Computed values

With r²SCAN+rVV10, we obtain for NiNb6S8 (No. 147) a volume of 17.6 Å³/atom. With DFT (r2SCAN), we obtain for Ag3CuF6 (P21/c) a volume of 13.4 Å³/atom.